Relaxed structures from a DFT study of interstitial H near the interface of HfO2 on GaAs(110)

They can include metastable forms and reference structures, such as a clean host or a free molecule. Learned potentials proposed many of the starting structures, and made any amorphous part.

A periodic cell (As48Ga48H5Hf39O78, charge +1), relaxed in r2SCAN:
218
Lattice="11.3358 0 0 0 12.0234 0 -0.0142 0.5917 27.5038" pbc="T T T"
Ga 8.215 2.272 0.096
As 1.217 0.056 0.331
As 6.888 4.367 0.275
As 1.239 4.111 0.448
Ga 8.698 10.361 0.468
Ga 8.495 6.157 0.61
As 7.33 8.314 0.635
Ga 2.684 10.126 0.588
As 1.276 8.087 0.721
Ga 2.628 6.056 0.815
Ga 2.473 2.074 0.861
Ga 5.863 0.149 2.186
As 9.795 2.182 2.208
As 4.322 2.123 2.433
Ga 5.67 4.215 2.408
As 4.309 10.236 2.388
Ga 11.305 0.222 2.457
Ga 11.246 4.113 2.527
As 4.308 6.22 2.518
Ga 5.708 8.24 2.505
As 9.914 6.165 2.568
As 9.937 10.239 2.558
Ga 11.253 8.203 2.711
Ga 8.5 2.16 4.323
As 1.42 0.211 4.445
As 7.061 0.177 4.354
As 7.062 4.149 4.427
As 1.45 4.167 4.429
Ga 2.861 10.239 4.423
Ga 2.892 2.168 4.479
Ga 2.848 6.198 4.511
Ga 8.451 6.163 4.524
As 7.087 8.202 4.509
Ga 8.48 10.225 4.519
As 1.456 8.213 4.567
As 9.914 2.186 6.35
Ga 5.676 0.174 6.386
Ga 0.011 4.18 6.423
As 4.241 10.213 6.444
Ga 0.003 0.194 6.477
As 4.266 2.173 6.486
Ga 5.67 4.179 6.46
As 4.268 6.189 6.502
As 9.922 6.184 6.474
Ga 0 8.198 6.545
Ga 5.659 8.211 6.495
As 9.931 10.206 6.494
Ga 8.502 2.188 8.37
As 1.447 4.193 8.397
As 7.105 12.19 8.372
As 1.397 0.185 8.501
Ga 2.829 2.17 8.487
As 7.08 4.184 8.457
Ga 2.853 6.197 8.516
Ga 8.497 6.192 8.475
As 1.434 8.188 8.52
As 7.085 8.208 8.483
Ga 2.82 10.216 8.463
Ga 8.531 10.193 8.513
As 9.964 2.208 10.342
Ga 5.663 12.195 10.35
Ga 0.05 4.203 10.382
As 4.231 2.159 10.49
Ga 5.618 4.182 10.451
As 4.253 6.213 10.534
As 9.921 6.178 10.461
Ga 0.041 8.148 10.542
Ga 5.637 8.24 10.47
As 4.191 10.222 10.477
As 9.985 10.165 10.517
Ga 0.008 12.213 10.556
As 7.267 12.19 12.211
Ga 8.484 2.282 12.26
As 1.513 4.174 12.341
As 7.021 4.199 12.441
Ga 8.374 6.22 12.367
As 7.016 8.235 12.467
Ga 8.558 10.128 12.505
Ga 2.729 10.215 12.504
Ga 2.899 2.137 12.592
As 1.45 8.12 12.573
As 1.358 12.237 12.644
Ga 2.959 6.147 12.663
Ga 5.662 12.11 13.935
As 10.004 2.336 14.209
Ga 11.311 4.494 14.156
As 9.666 6.245 14.41
Ga 11.171 8.2 14.416
As 4.147 10.236 14.418
Ga 5.686 4.168 14.527
Ga 5.641 8.255 14.522
As 4.333 2.073 14.574
Ga 11.118 12.229 14.628
As 9.785 10.196 14.683
As 4.293 6.19 14.762
H 8.949 2.389 15.294
O 1.151 5.048 15.432
O 6.487 11.69 15.592
H 6.589 8.486 15.74
O 7.024 4.138 15.952
O 0.407 8.024 16.311
O 0.085 0.731 16.514
Hf 4.375 11.943 16.616
Hf 8.332 5.625 16.729
Hf 1.569 6.263 16.815
O 8.667 7.906 17.21
O 9.072 3.832 17.306
Hf 10.246 9.077 17.322
O 6.535 6.316 17.43
Hf 7.241 11.626 17.376
O 3.09 1.203 17.475
O 5.864 1.209 17.465
O 2.736 10.766 17.478
Hf 10.399 2.344 17.637
Hf 6.934 2.879 17.611
O 3.242 7.505 17.629
O 8.542 1.322 17.688
O 2.896 4.93 17.703
O 5.383 10.527 17.782
O 8.984 10.667 17.813
O 5.103 3.795 17.859
O 0.246 5.546 18.049
Hf 4.641 5.96 18
Hf 1.303 12.208 18.057
O 1.089 2.481 18.203
Hf 3.214 3.037 18.376
Hf 3.71 9.312 18.469
O 8.723 5.965 18.742
O 0.071 10.44 18.675
Hf 7.432 7.587 18.921
O 10.82 0.956 19.135
O 10.638 7.953 19.051
O 5.286 7.78 19.234
O 7.261 11.812 19.489
Hf 10.553 5.946 19.635
Hf 9.336 11.71 19.591
O 7.172 3.235 19.651
O 10.434 3.483 19.681
O 2.157 9.079 19.858
O 7.703 9.289 19.888
O 1.936 0.686 19.99
O 4.348 2.151 20.043
O 4.916 5.247 19.977
O 2.259 3.762 20.05
O 4.201 10.388 20.215
Hf 0.729 2.423 20.44
Hf 0.168 9.172 20.364
Hf 6.282 10.495 20.63
O 7.259 6.833 20.824
Hf 8.789 3.405 20.924
Hf 5.542 3.469 20.941
O 8.945 1.267 20.976
O 0.674 6.389 21.049
O 10.134 10.614 21.084
Hf 3.5 0.594 21.235
O 9.417 5.295 21.229
Hf 5.267 6.817 21.247
Hf 2.274 5.174 21.548
O 3.294 7.078 21.455
O 5.431 12.111 21.615
O 10.045 8.04 21.682
Hf 3.124 9.174 21.73
O 5.29 8.843 21.88
O 0.184 1.29 22.099
O 0.926 3.697 22.137
O 7.225 4.343 22.114
O 4.114 4.282 22.233
O 1.14 8.929 22.231
O 7.534 10.853 22.339
O 2.903 1.871 22.596
Hf 8.19 6.268 22.569
O 3.054 11.067 22.565
O 5.943 2.321 22.7
Hf 9.196 9.581 22.727
Hf 9.683 0.914 22.859
O 9.332 3.004 22.858
Hf 0.209 7.253 23.054
O 5.879 6.511 23.173
O 7.75 8.27 23.343
O 1.797 5.899 23.384
Hf 6.272 12.272 23.402
O 10.009 6.048 23.615
Hf 0.985 2.406 23.767
O 10.044 11.148 23.789
Hf 4.236 3.046 23.922
Hf 5.814 8.657 23.906
O 3.53 8.845 23.949
O 7.922 1.143 24.047
Hf 7.597 3.185 23.992
O 10.255 8.604 24.178
O 5.55 10.605 24.313
O 4.594 0.951 24.483
O 7.822 5.324 24.477
Hf 3.428 11.363 24.548
O 10.735 1.453 24.619
O 1.734 12.428 24.686
O 4.014 5.047 24.769
O 2.476 3.176 24.919
O 0.217 4.212 24.901
O 5.919 3.53 25.013
Hf 5.829 5.692 25.169
O 0.883 7.27 25.173
Hf 2.05 5.25 25.271
O 0.965 9.863 25.332
Hf 9.833 5.077 25.364
Hf 11.297 11.656 25.37
O 5.666 7.622 25.557
Hf 2.556 8.533 25.666
O 8.822 3.373 25.787
Hf 10.73 8.564 26.076
O 3.417 10.31 26.325
O 3.097 6.753 26.438
H 3.999 2.085 26.61
O 9.742 6.767 26.564
O 10.016 10.431 26.596
H 4.54 2.498 26.922
H 6.403 8.883 26.952
As 7.049 0.698 27.488

A periodic cell (As48Ga48H5Hf39O78, net moment 1 μB), relaxed in r2SCAN:
218
Lattice="11.3358 0 0 0 12.0234 0 -0.0142 0.5917 27.5038" pbc="T T T"
As 7.128 0.136 0.01
Ga 8.25 2.304 0.126
As 1.184 0.131 0.292
As 6.902 4.386 0.284
Ga 2.687 2.185 0.372
As 1.139 4.157 0.415
Ga 8.73 10.377 0.492
Ga 8.486 6.193 0.612
As 7.325 8.352 0.646
Ga 2.63 10.186 0.562
As 1.268 8.119 0.713
Ga 2.571 6.059 0.796
Ga 5.841 0.22 2.178
As 9.806 2.214 2.225
As 4.272 2.161 2.329
Ga 11.329 0.259 2.413
Ga 5.647 4.204 2.4
As 4.291 10.28 2.355
Ga 11.248 4.152 2.512
As 4.287 6.225 2.485
Ga 5.667 8.267 2.486
As 9.898 6.196 2.577
As 9.957 10.268 2.578
Ga 11.249 8.221 2.708
As 7.053 0.203 4.345
Ga 8.489 2.188 4.317
As 1.428 0.245 4.418
Ga 2.92 2.189 4.404
As 1.459 4.184 4.41
As 7.055 4.18 4.419
Ga 2.861 10.271 4.397
Ga 2.851 6.215 4.49
Ga 8.432 6.2 4.517
As 7.061 8.232 4.495
Ga 8.468 10.247 4.505
As 1.465 8.235 4.558
As 9.917 2.21 6.34
Ga 0.012 0.219 6.445
Ga 5.674 0.204 6.374
Ga 0.019 4.203 6.398
Ga 5.67 4.196 6.448
As 4.238 10.241 6.432
As 4.258 2.197 6.459
As 4.269 6.21 6.49
As 9.923 6.209 6.46
Ga 0.004 8.222 6.527
Ga 5.651 8.238 6.486
As 9.931 10.23 6.481
As 7.108 0.188 8.364
Ga 8.508 2.209 8.358
As 1.448 4.214 8.385
As 7.085 4.205 8.449
Ga 2.823 10.24 8.449
As 1.399 0.208 8.486
Ga 2.837 2.191 8.465
Ga 2.856 6.217 8.499
Ga 8.504 6.213 8.462
As 1.437 8.21 8.511
As 7.09 8.231 8.472
Ga 8.538 10.216 8.501
As 9.97 2.227 10.336
Ga 5.671 12.215 10.342
Ga 0.058 4.222 10.372
Ga 5.628 4.201 10.442
As 4.236 2.179 10.479
As 4.26 6.232 10.521
As 9.928 6.198 10.455
Ga 0.049 8.168 10.533
Ga 5.646 8.26 10.458
As 4.197 10.242 10.467
As 9.992 10.185 10.511
Ga 0.017 12.233 10.543
As 7.274 12.206 12.21
Ga 8.494 2.298 12.255
As 1.522 4.191 12.334
As 7.03 4.215 12.438
Ga 8.385 6.237 12.363
As 7.024 8.253 12.461
Ga 8.57 10.145 12.502
Ga 2.74 10.233 12.496
Ga 2.913 2.154 12.586
Ga 2.972 6.165 12.649
As 1.459 8.137 12.568
As 1.368 12.255 12.638
Ga 5.673 12.125 13.938
As 10.016 2.348 14.204
Ga 11.323 4.506 14.152
As 9.677 6.259 14.408
Ga 11.186 8.211 14.417
As 4.156 10.251 14.414
Ga 5.699 4.182 14.528
Ga 5.649 8.268 14.515
As 4.343 2.088 14.575
Ga 11.133 12.242 14.629
As 9.799 10.208 14.684
As 4.298 6.204 14.753
H 8.962 2.408 15.289
O 1.158 5.053 15.436
O 6.497 11.696 15.595
H 6.598 8.494 15.734
O 7.041 4.15 15.951
O 0.423 8.03 16.312
O 0.105 0.74 16.513
Hf 4.394 11.944 16.623
Hf 8.35 5.638 16.733
Hf 1.588 6.266 16.819
O 8.685 7.913 17.215
O 9.095 3.843 17.301
Hf 10.265 9.084 17.33
O 6.552 6.325 17.43
Hf 7.264 11.638 17.378
O 3.108 1.206 17.476
O 5.883 1.219 17.465
O 2.757 10.768 17.483
Hf 10.417 2.352 17.644
Hf 6.953 2.889 17.611
O 3.259 7.508 17.635
O 8.556 1.335 17.676
O 2.918 4.934 17.699
O 5.402 10.534 17.788
O 9.01 10.682 17.812
O 5.122 3.802 17.858
Hf 4.662 5.966 18.01
O 0.268 5.554 18.057
Hf 1.319 12.208 18.06
O 1.108 2.484 18.205
Hf 3.234 3.041 18.379
Hf 3.728 9.312 18.481
O 8.741 5.97 18.745
O 0.096 10.437 18.677
Hf 7.448 7.592 18.933
O 10.834 0.954 19.132
O 10.654 7.957 19.054
O 5.307 7.791 19.236
O 7.279 11.816 19.485
O 7.198 3.241 19.65
Hf 10.571 5.953 19.644
Hf 9.352 11.71 19.607
O 10.449 3.482 19.679
O 2.179 9.08 19.865
O 7.732 9.301 19.878
O 1.957 0.687 19.987
O 4.368 2.157 20.037
O 4.958 5.258 19.971
O 2.282 3.771 20.05
O 4.219 10.387 20.224
Hf 0.752 2.428 20.442
Hf 0.191 9.168 20.374
Hf 6.3 10.494 20.631
O 7.282 6.846 20.834
Hf 8.81 3.411 20.936
Hf 5.566 3.469 20.94
O 8.961 1.267 20.978
O 0.698 6.402 21.046
O 10.162 10.615 21.088
Hf 3.519 0.597 21.239
O 9.442 5.301 21.235
Hf 5.29 6.81 21.27
O 3.316 7.081 21.452
Hf 2.288 5.182 21.559
O 5.456 12.121 21.597
O 10.067 8.043 21.684
Hf 3.149 9.176 21.746
O 5.317 8.842 21.883
O 0.197 1.294 22.09
O 0.925 3.709 22.122
O 7.251 4.359 22.119
O 4.145 4.305 22.221
O 1.165 8.93 22.237
O 7.553 10.857 22.327
O 2.911 1.891 22.568
Hf 8.212 6.274 22.588
O 3.086 11.074 22.579
O 5.974 2.335 22.682
Hf 9.217 9.586 22.736
Hf 9.7 0.91 22.87
O 9.351 3.005 22.86
Hf 0.225 7.255 23.069
O 5.905 6.516 23.186
O 7.768 8.279 23.349
O 1.816 5.899 23.392
Hf 6.293 12.282 23.389
O 10.028 6.047 23.63
Hf 0.993 2.418 23.756
O 10.043 11.152 23.801
Hf 4.262 3.062 23.916
Hf 5.829 8.661 23.92
O 3.557 8.828 23.943
O 7.938 1.152 24.047
Hf 7.629 3.2 24.012
O 10.278 8.607 24.172
O 5.572 10.617 24.315
O 4.618 0.972 24.427
O 7.843 5.332 24.495
O 10.75 1.456 24.612
Hf 3.45 11.391 24.568
O 1.753 12.444 24.68
O 4.038 5.057 24.767
O 2.496 3.185 24.875
O 0.237 4.204 24.88
O 5.938 3.525 25.015
Hf 5.848 5.691 25.2
O 0.889 7.272 25.173
Hf 2.069 5.243 25.294
O 0.972 9.875 25.322
Hf 9.875 5.088 25.398
Hf -0.012 11.673 25.401
O 5.698 7.626 25.567
Hf 2.561 8.535 25.66
O 8.856 3.389 25.796
Hf 10.735 8.58 26.083
O 3.414 10.298 26.317
O 3.116 6.764 26.434
O 9.723 6.811 26.559
O 10.013 10.431 26.593
H 6.416 8.954 26.95
H 4.621 12.581 26.938
H 3.947 0.895 26.971

A periodic cell (As48Ga48H5Hf39O78, charge -1), relaxed in r2SCAN:
218
Lattice="11.3358 0 0 0 12.0234 0 -0.0142 0.5917 27.5038" pbc="T T T"
As 7.052 0.045 0.005
H 7.444 3.154 0.141
As 6.775 4.496 0.274
As 1.341 0.056 0.364
Ga 2.884 2.016 0.444
As 1.376 4.006 0.431
Ga 8.614 10.291 0.509
Ga 2.73 10.119 0.608
Ga 8.561 6.113 0.651
As 1.313 8.061 0.734
As 7.341 8.21 0.721
Ga 2.639 6.017 0.8
Ga 5.903 0.149 2.18
As 9.856 2.082 2.164
As 4.337 2.071 2.431
As 4.362 10.193 2.414
Ga 0.071 0.193 2.452
Ga 0.015 3.97 2.459
Ga 5.645 4.146 2.456
As 4.314 6.177 2.536
As 9.981 10.21 2.548
As 10.008 6.052 2.576
Ga 5.72 8.182 2.561
Ga 11.261 8.156 2.703
Ga 8.586 2.097 4.274
As 7.116 0.131 4.356
As 1.495 4.1 4.423
As 7.127 4.093 4.418
Ga 2.906 10.175 4.422
As 1.482 0.147 4.466
Ga 2.949 2.11 4.454
Ga 2.862 6.143 4.512
Ga 8.511 6.105 4.506
As 7.151 8.149 4.53
Ga 8.537 10.185 4.503
As 1.477 8.163 4.568
As 9.953 2.14 6.352
Ga 0.056 4.127 6.404
Ga 5.72 4.129 6.437
As 4.293 10.164 6.448
Ga 5.728 12.157 6.37
Ga 0.052 0.153 6.469
As 4.31 2.127 6.482
As 4.311 6.144 6.497
As 9.967 6.135 6.476
Ga 0.036 8.156 6.54
Ga 5.71 8.163 6.496
As 9.972 10.166 6.501
Ga 8.543 2.152 8.361
As 1.487 4.158 8.393
As 7.14 12.155 8.376
Ga 2.876 2.137 8.473
As 7.116 4.149 8.454
Ga 2.896 6.161 8.504
Ga 8.538 6.154 8.465
As 1.474 8.154 8.521
As 7.127 8.171 8.493
Ga 2.866 10.182 8.454
Ga 8.57 10.161 8.506
As 1.44 12.175 8.505
As 9.998 2.183 10.347
Ga 5.699 12.172 10.347
Ga 0.088 4.178 10.373
Ga 5.653 4.159 10.44
As 4.263 2.136 10.489
As 4.284 6.189 10.535
As 9.956 6.153 10.461
Ga 0.078 8.124 10.536
Ga 5.672 8.214 10.466
As 10.02 10.142 10.517
As 4.225 10.197 10.479
Ga 0.047 12.189 10.549
As 7.294 12.177 12.218
Ga 8.515 2.27 12.259
As 1.541 4.161 12.34
As 7.048 4.185 12.438
Ga 8.406 6.205 12.362
As 7.046 8.222 12.466
Ga 8.588 10.117 12.498
Ga 2.758 10.196 12.498
Ga 2.926 2.122 12.581
As 1.471 8.105 12.58
As 1.386 12.22 12.646
Ga 2.989 6.137 12.663
Ga 5.68 12.101 13.936
As 10.035 2.341 14.211
Ga 0.004 4.504 14.153
As 9.683 6.242 14.414
Ga 11.185 8.203 14.42
As 4.167 10.226 14.418
Ga 5.702 4.166 14.518
Ga 5.668 8.25 14.517
As 4.354 2.066 14.563
Ga 11.138 12.226 14.623
As 9.802 10.196 14.677
As 4.318 6.188 14.761
H 8.986 2.386 15.303
O 1.186 5.09 15.41
O 6.49 11.692 15.597
H 6.612 8.487 15.735
O 7.024 4.145 15.944
O 0.4 8.047 16.32
O 0.077 0.727 16.504
Hf 4.36 11.949 16.617
Hf 8.322 5.642 16.731
Hf 1.553 6.283 16.829
O 8.657 7.921 17.201
O 9.058 3.849 17.3
Hf 10.232 9.094 17.333
O 6.52 6.327 17.418
Hf 7.225 11.641 17.389
O 3.071 1.214 17.457
O 5.838 1.221 17.46
O 2.717 10.773 17.473
Hf 10.379 2.358 17.627
Hf 6.91 2.892 17.608
O 3.217 7.521 17.626
O 8.514 1.343 17.667
O 2.872 4.95 17.714
O 5.075 3.812 17.822
O 5.358 10.54 17.779
O 8.974 10.691 17.798
O 0.202 5.557 18.02
Hf 4.625 5.972 17.996
Hf 1.287 12.215 18.054
O 1.07 2.497 18.178
Hf 3.203 3.046 18.375
Hf 3.686 9.324 18.487
O 8.7 5.983 18.735
O 0.043 10.453 18.691
Hf 7.406 7.607 18.917
O 10.802 0.964 19.111
O 10.615 7.969 19.055
O 5.265 7.8 19.213
O 7.243 11.825 19.487
O 7.132 3.249 19.637
Hf 10.534 5.958 19.631
Hf 9.323 11.719 19.603
O 10.406 3.497 19.652
O 2.133 9.104 19.867
O 7.685 9.319 19.854
O 1.93 0.708 19.968
O 4.332 2.169 20.029
O 2.245 3.777 20.036
O 4.911 5.264 19.96
O 4.182 10.41 20.222
Hf 0.705 2.443 20.415
Hf 0.143 9.181 20.389
Hf 6.269 10.511 20.65
O 7.238 6.866 20.813
O 8.924 1.279 20.933
Hf 8.758 3.425 20.905
Hf 5.516 3.481 20.969
O 0.657 6.428 21.018
O 10.122 10.651 21.115
Hf 3.481 0.611 21.236
O 9.394 5.318 21.21
Hf 5.244 6.828 21.247
O 3.274 7.101 21.427
Hf 2.249 5.201 21.54
O 5.412 12.132 21.612
O 10.032 8.083 21.689
Hf 3.109 9.199 21.757
O 5.28 8.859 21.862
O 0.164 1.296 22.041
O 0.87 3.728 22.084
O 7.201 4.374 22.095
O 4.088 4.317 22.224
O 1.126 8.949 22.24
O 7.513 10.877 22.337
O 2.876 1.893 22.578
Hf 8.166 6.297 22.568
O 3.033 11.098 22.586
O 5.895 2.342 22.69
Hf 9.668 0.902 22.832
O 9.297 3.001 22.801
Hf 9.187 9.614 22.777
Hf 0.188 7.272 23.069
O 5.855 6.538 23.16
O 7.725 8.298 23.336
O 1.763 5.906 23.358
Hf 6.233 12.303 23.413
O 9.983 6.067 23.592
Hf 0.957 2.44 23.711
Hf 5.777 8.695 23.907
O 3.511 8.809 23.921
O 9.973 11.184 23.857
O 7.899 1.162 24.023
Hf 4.219 3.083 23.955
Hf 7.614 3.211 24.015
O 10.25 8.611 24.189
O 5.499 10.637 24.289
O 4.565 1.003 24.496
O 10.701 1.514 24.521
O 7.798 5.371 24.469
Hf 3.347 11.466 24.583
O 1.658 12.499 24.707
O 2.42 3.248 24.826
O 3.99 5.086 24.761
O 0.185 4.261 24.887
O 5.914 3.58 24.993
O 0.889 7.3 25.142
Hf 5.803 5.726 25.158
Hf 2.024 5.29 25.285
Hf 9.81 5.106 25.361
O 0.911 9.94 25.414
Hf 11.188 11.808 25.532
O 5.686 7.66 25.552
O 8.848 3.374 25.677
Hf 2.521 8.584 25.663
Hf 10.733 8.618 26.101
O 3.425 10.337 26.296
O 3.104 6.813 26.418
O 9.753 6.781 26.58
O 9.934 10.382 26.636
H 3.916 2.608 26.784
Ga 9.301 1.741 27.037
H 6.426 8.752 27.03

A periodic cell (As48Ga48H5Hf39O78, charge +1), relaxed in HSE06:
218
Lattice="11.3358 0 0 0 12.0234 0 -0.0142 0.5917 27.5038" pbc="T T T"
Ga 8.224 2.258 0.095
As 1.222 0.038 0.332
As 6.899 4.352 0.273
As 1.25 4.097 0.45
Ga 8.707 10.342 0.458
Ga 8.509 6.14 0.611
As 7.336 8.294 0.634
Ga 2.693 10.112 0.584
As 1.284 8.072 0.722
Ga 2.64 6.04 0.81
Ga 2.48 2.057 0.867
Ga 5.874 0.133 2.186
As 9.801 2.167 2.202
As 4.334 2.107 2.434
Ga 5.678 4.201 2.405
As 4.317 10.222 2.387
Ga 11.309 0.206 2.455
Ga 11.255 4.097 2.527
As 4.317 6.207 2.517
Ga 5.717 8.226 2.504
As 9.925 6.149 2.57
As 9.94 10.222 2.554
Ga 11.259 8.19 2.715
Ga 8.51 2.147 4.319
As 1.427 0.198 4.442
As 7.07 0.164 4.353
As 7.071 4.135 4.425
As 1.461 4.151 4.427
Ga 2.87 10.227 4.421
Ga 2.903 2.153 4.479
Ga 8.459 6.149 4.524
Ga 2.857 6.183 4.509
As 7.096 8.188 4.508
Ga 8.487 10.211 4.519
As 1.467 8.2 4.567
As 9.922 2.174 6.346
Ga 5.685 0.161 6.385
Ga 0.021 4.166 6.421
As 4.249 10.201 6.443
Ga 0.012 0.182 6.475
As 4.275 2.159 6.487
Ga 5.68 4.165 6.458
As 4.277 6.175 6.499
As 9.932 6.171 6.472
Ga 0.01 8.185 6.543
Ga 5.667 8.198 6.494
As 9.94 10.193 6.492
Ga 8.511 2.175 8.367
As 1.457 4.18 8.395
As 7.115 12.177 8.37
Ga 2.838 2.156 8.488
As 7.089 4.172 8.457
Ga 2.863 6.184 8.514
Ga 8.506 6.18 8.473
As 1.444 8.176 8.518
As 7.094 8.196 8.481
Ga 2.829 10.205 8.462
Ga 8.542 10.18 8.513
As 1.405 12.196 8.501
As 9.975 2.197 10.339
Ga 5.673 12.182 10.349
Ga 0.061 4.193 10.381
Ga 5.626 4.171 10.45
As 4.24 2.146 10.49
As 4.262 6.202 10.532
As 9.931 6.166 10.459
Ga 0.052 8.135 10.54
Ga 5.646 8.23 10.466
As 4.199 10.212 10.477
As 9.997 10.152 10.515
Ga 0.017 12.202 10.557
As 7.286 12.176 12.203
Ga 8.492 2.274 12.256
As 1.527 4.163 12.337
As 7.028 4.189 12.443
Ga 8.383 6.208 12.364
As 7.024 8.224 12.464
Ga 8.571 10.112 12.504
Ga 2.737 10.205 12.504
Ga 2.908 2.123 12.591
As 1.46 8.108 12.571
As 1.365 12.226 12.646
Ga 2.971 6.137 12.66
Ga 5.683 12.093 13.929
As 10.016 2.334 14.202
Ga -0.008 4.489 14.155
As 9.678 6.238 14.404
Ga 11.186 8.193 14.418
As 4.162 10.228 14.413
Ga 5.695 4.154 14.532
Ga 5.649 8.244 14.518
As 4.353 2.053 14.563
Ga 11.127 12.228 14.63
As 9.799 10.19 14.679
As 4.299 6.179 14.759
H 8.969 2.394 15.294
O 1.152 5.04 15.441
O 6.48 11.681 15.601
H 6.605 8.465 15.738
O 7.025 4.126 15.962
O 0.414 8.018 16.311
O 0.091 0.736 16.513
Hf 4.381 11.942 16.613
Hf 8.336 5.611 16.728
Hf 1.583 6.258 16.815
O 8.672 7.891 17.208
O 9.069 3.815 17.308
Hf 10.247 9.064 17.322
O 6.545 6.302 17.436
Hf 7.24 11.61 17.381
O 3.093 1.205 17.467
O 5.874 1.196 17.468
O 2.745 10.77 17.48
Hf 10.403 2.333 17.639
Hf 6.939 2.866 17.618
O 3.253 7.497 17.631
O 8.55 1.307 17.698
O 2.91 4.922 17.697
O 5.382 10.521 17.778
O 8.983 10.652 17.812
O 5.111 3.784 17.874
Hf 4.649 5.948 18.001
O 0.268 5.557 18.062
Hf 1.312 12.212 18.056
O 1.095 2.471 18.207
Hf 3.217 3.033 18.378
Hf 3.712 9.309 18.466
O 8.736 5.953 18.734
O 0.064 10.437 18.674
Hf 7.44 7.569 18.917
O 10.833 0.952 19.133
O 10.641 7.95 19.055
O 5.291 7.759 19.231
O 7.274 11.792 19.489
Hf 10.561 5.941 19.637
Hf 9.346 11.707 19.581
O 7.177 3.22 19.658
O 10.439 3.474 19.681
O 2.161 9.083 19.859
O 7.687 9.27 19.881
O 1.947 0.687 19.988
O 4.348 2.147 20.048
O 2.26 3.759 20.047
O 4.916 5.238 19.983
O 4.214 10.366 20.213
Hf 0.736 2.418 20.437
Hf 0.17 9.172 20.363
Hf 6.288 10.482 20.634
O 7.262 6.815 20.82
Hf 8.794 3.396 20.924
Hf 5.544 3.463 20.943
O 8.961 1.258 20.976
O 0.677 6.369 21.056
O 10.129 10.604 21.077
Hf 3.508 0.589 21.237
O 9.415 5.287 21.225
Hf 5.273 6.816 21.237
O 3.301 7.069 21.454
Hf 2.283 5.161 21.554
O 5.436 12.102 21.61
O 10.061 8.042 21.678
Hf 3.126 9.164 21.729
O 5.29 8.832 21.883
O 0.19 1.288 22.096
O 0.946 3.68 22.139
O 7.229 4.326 22.112
O 4.119 4.264 22.236
O 1.146 8.916 22.224
O 7.531 10.834 22.341
O 2.91 1.857 22.604
Hf 8.187 6.252 22.569
O 3.061 11.059 22.554
O 5.945 2.312 22.704
Hf 9.202 9.573 22.725
Hf 9.692 0.911 22.86
O 9.329 2.993 22.857
Hf 0.209 7.242 23.047
O 5.888 6.505 23.167
O 7.756 8.258 23.335
O 1.801 5.895 23.383
Hf 6.276 12.261 23.397
O 10.004 6.046 23.615
Hf 1.004 2.385 23.762
O 10.046 11.142 23.783
Hf 4.243 3.03 23.924
Hf 5.823 8.646 23.901
O 7.926 1.132 24.037
Hf 7.6 3.173 23.993
O 3.533 8.862 23.957
O 10.26 8.596 24.173
O 5.558 10.595 24.31
O 4.602 0.931 24.474
O 7.824 5.306 24.471
Hf 3.441 11.339 24.54
O 10.75 1.437 24.613
O 1.741 12.402 24.684
O 4.019 5.032 24.767
O 2.482 3.168 24.916
O 0.223 4.209 24.902
O 5.923 3.523 25.011
Hf 5.831 5.679 25.162
O 0.886 7.263 25.169
Hf 2.054 5.236 25.266
O 0.963 9.846 25.34
Hf 9.837 5.067 25.357
Hf 11.305 11.641 25.365
O 5.679 7.61 25.547
Hf 2.553 8.523 25.671
O 8.827 3.366 25.788
Hf 10.735 8.549 26.069
O 3.416 10.299 26.322
O 3.096 6.741 26.432
H 3.954 2.057 26.611
O 9.748 6.751 26.562
O 10.02 10.417 26.589
H 4.534 2.397 26.946
H 6.415 8.837 26.948
As 7.057 0.684 27.492
